Simulation summary

cubic IrRuFeSi (F-43m) by DFT-r2SCAN -> interband ε_2 at 3 eV 26, interband ε_2 at 5 eV 11
hexagonal Ag6Y2La (P6/mmm) by DFT-r2SCAN -> interband ε_2 at 0.5 eV 70, interband ε_2 at 0.75 eV 43, interband ε_2 at 1 eV 40, interband ε_2 at 1.25 eV 28, interband ε_2 at 1.5 eV 23, interband ε_2 at 2 eV 8.8
YTi2Pt2In3 (Amm2) by DFT-r2SCAN -> interband ε_2 at 0.5 eV 50, interband ε_2 at 0.75 eV 40, interband ε_2 at 1 eV 44, interband ε_2 at 1.25 eV 39, interband ε_2 at 1.5 eV 34, interband ε_2 at 2 eV 26
YRhZn (Cmcm) by DFT-r2SCAN -> interband ε_2 at 3 eV 15, interband ε_2 at 5 eV 6.1